{"compound": "alpha-quartz SiO2", "space_group": "P3221", "system": "C on Si's site next to a vacancy of O, charge -2, C1 symmetry, atom: the defect's C, with 2 O and 1 Si as neighbours", "method": "r²SCAN", "remark": "the structure may be metastable in r2SCAN", "largest eigenvalue of the on-site force-constant matrix (all other atoms held fixed) [eV/Å²]": 40.9, "second-largest eigenvalue of the single-atom Hessian (all other atoms frozen) [eV/Å²]": 25.2, "self-force constant along the softest principal axis with the rest of the lattice frozen [eV/Å²]": 4.05}
{"compound": "Si", "system": "lithium interstitial (Liᵢ), charge +1, Td symmetry, atom: the defect's Li, with 10 Si as neighbours", "method": "r²SCAN", "largest eigenvalue of the on-site force-constant matrix (all other atoms held fixed) [eV/Å²]": 4.11, "second-largest eigenvalue of the single-atom Hessian (all other atoms frozen) [eV/Å²]": 4.11, "self-force constant along the softest principal axis with the rest of the lattice frozen [eV/Å²]": 4.06}
{"compound": "4H-SiC", "system": "oxygen–germanium complex (OC–GeSi), 4H polytype, charge 0, C1 symmetry, atom: the defect's O, with 2 Si as neighbours", "method": "r²SCAN", "largest eigenvalue of the on-site force-constant matrix (all other atoms held fixed) [eV/Å²]": 37.7, "second-largest eigenvalue of the single-atom Hessian (all other atoms frozen) [eV/Å²]": 9.87, "self-force constant along the softest principal axis with the rest of the lattice frozen [eV/Å²]": 5.24}
{"compound": "α-Al2O3", "space_group": "R-3c", "system": "C on Al's site next to interstitial O, charge -1, C1 symmetry, atom: the defect's O, with 1 C as neighbours", "method": "r²SCAN", "largest eigenvalue of the on-site force-constant matrix (all other atoms held fixed) [eV/Å²]": 108.1, "second-largest eigenvalue of the single-atom Hessian (all other atoms frozen) [eV/Å²]": 17.5, "self-force constant along the softest principal axis with the rest of the lattice frozen [eV/Å²]": 10.6}
{"compound": "m-HfO₂", "system": "nitrogen–silicon complex (Nᵢ–Si_Hf), charge +1, C1 symmetry, atom: the defect's Si, with 3 O and 1 N as neighbours", "method": "r²SCAN", "largest eigenvalue of the on-site force-constant matrix (all other atoms held fixed) [eV/Å²]": 50.4, "second-largest eigenvalue of the single-atom Hessian (all other atoms frozen) [eV/Å²]": 37.0, "self-force constant along the softest principal axis with the rest of the lattice frozen [eV/Å²]": 33.5}